Simulation summary

We ran harmonic transition-state theory on RPBE//rev-vdW-DF2 on the step HCOOH* + O* → HCOO* + OH* on Ru(10-15) with a preadsorbed O coverage of 8.9 nm⁻² (A = 1.35 nm²) (remark: the layer rearranges into a higher form than its reference, and a lower one may exist; the search may have missed a lower arrangement of the layer) and found that its 300 °C reverse rate constant per site at unit coverages, log10(k/s⁻¹) is 7.2. We ran HSE06 on H at an interstitial site next to an O self-interstitial (H_i–O_i) in beta-Ga2O3 (C2/m) (μ_tot(q = 0) = 1 μB, μ_tot(q = -1) = 0 μB, q = 0 in a metastable atomic configuration) (remark: one charge is never the lowest (negative U)) and found that its ΔQ (0/-1) is 4.91 amu^½ Å and its largest single-atom relaxation between charge states 0 and -1 is 0.55 angstrom. We ran harmonic transition-state theory on optB88-vdW//rev-vdW-DF2 on dissociation of adsorbed SiHCl3 into SiCl3* and H* on Si-terminated CoSi2(111) bearing 0.7 ⁱPr-DAD per nm² (1.49 nm² cell, iPr-dad: 1,4-diisopropyl-1,4-diazabutadiene) (remark: the same calculation in rev-vdW-DF2 missed its lab check on clean surfaces' barriers; DFT didn't follow the whole path; may be too fast, as any rise to the separated fragments isn't counted) and found that its log10 of the forward rate constant in s⁻¹ at 200 °C is 6.5, its log10 of the forward rate constant in s⁻¹ at 300 °C is 7.5, its log10 of the forward rate constant in s⁻¹ at 400 °C is 8.2 and its log10(reaction probability per collision from the gas) at 300 °C, site blocking by the layer ignored is -3.1. When an O atom (neighbours Ga at 1.86 Å (which has 4 O), Ga at 1.87 Å (4 O), In at 2.29 Å (5 O)) in amorphous In-Ga oxide (In:Ga = 1:2) (defect-free, quenched sample 5, 1 eV broadening, energy scale calibrated to ZnO's measured peak) is calculated with r²SCAN with half a core hole (remark: not checked against measurements; a learned potential made the glass), the oxygen K-edge photoabsorption cross section at peak 1 of 3 is 1.04 Mb, the O K-edge XAS intensity at the top of peak 2 of 3 (as a cross section) is 0.84 Mb and the O K-edge absorption cross section at the 3rd of 3 peaks is 0.88 Mb. When an O atom (of a hydroxyl; neighbours Zn at 2.00 Å (which has 4 O), Zn at 2.06 Å (4 O), Zn at 2.11 Å (4 O); H at 0.987 Å; 0.99 Å from the defect) at interstitial H (charge +1; as a hydroxyl; nearest metals Zn at 2.4 Å, Zn at 2.4 Å, Zn at 2.7 Å, In at 2.8 Å and Ga at 2.9 Å) in amorphous InGaZnO4 of low density (5.24 g/cm³) is calculated with HSE06 on r²SCAN geometries (remark: such values missed their lab check; a learned potential made the glass; includes a lasting rearrangement of the glass), the ¹⁷O quadrupole coupling constant (C_Q) is -4.94 MHz and the asymmetry ηQ of the quadrupole coupling tensor is 0.54. When AlCl2I* on Al/Cu-terminated η2-CuAl(001), Miller indices in the b < c < a setting is calculated with r²SCAN+rVV10//rev-vdW-DF2 (remark: the same calculation in rev-vdW-DF2 missed its lab check), the adsorption energy ΔE_ads (exothermic negative) is -2.42 eV and the energy of formation from Al(s), HCl(g), HI(g) and H2(g) is -5.44 eV. When a suspended (110)-oriented film, 1.06 nm in thickness, of cubic AlOs (Pm-3m) (5-monolayer film, J ∥ [1-10], 300 K) is calculated with r2SCAN (remark: not checked against measurements), the Sharvin conductance per unit width is 13.1 G₀/nm, the Sharvin conductance per unit cross section GSh/A is 0.955 ×10¹⁵ S/m², the Sharvin conductance per unit area relative to the bulk value is 0.703 and the (σ/τ)/(σ/τ)_bulk at equal constant τ is 0.529. When a near-interfacial O_i defect in the SiO2-on-4H-SiC(1-100) structure (0.0 Å into the 4H-SiC from interface 2, bonded to 2 Si at charge +1, bonded to 2 Si at charge -2) is calculated with TASK (remark: one site in one model; the defect moves or rebonds away from this site; the same calculation in HSE06 missed its lab check), the trap energy ET − EV for the 0/-2 transition, with EV of 4H-SiC is 2.25 eV. We ran HSE06-D3(BJ)//r²SCAN+rVV10 on the etch reaction SrF2(s) + 2 HBr(g) → SrBr2(g) + 2 HF(g) of bulk SrF2 (Fm-3m) (remark: only r2SCAN+rVV10 has a lab check's verdict) and found that its ΔE_overall per atom removed is 3.62 eV. When layered hexagonal (held flat) GaN with Li on 12.5% of the cation sites and Zr on 25% of the cation sites (stress-free, one quasi-random Ga30Zr12Li6N48 cell) is calculated with LDA (remark: not checked against measurements), the energy relative to the wurtzite phase is 131.6 meV per formula unit. When Ge at a substitutional site next to a C self-interstitial (Ge_C–C_i) in cubic C (Fd-3m) (charge +1, spin 1/2, about C1 symmetry, nucleus: C with 3 C at 1.52 Å and 1 Ge at 1.81 Å, 4.12 Å from the atom with the most spin) is calculated with PBEsol on HSE06 geometries, the ¹³C Fermi contact term a is 11.7 MHz, the dipolar ¹³C hyperfine coupling constant T (A∥ = a_iso + 2T) is 2.94 MHz and the net spin within the atom's Voronoi cell is 0.022 electrons. When wurtzite Al0.75Sc0.25N with Si on 6.25% of the cation sites and compensating vacancies on 2.08% of the cation sites ((0001) film at 0% biaxial strain, one quasi-random Al32Sc12Si3N48 cell, uniform polarization reversal through the layered hexagonal structure) is calculated with HSE06 on r²SCAN+rVV10 geometries, the calculated band gap Eg (at the transition state) is 3.05 eV.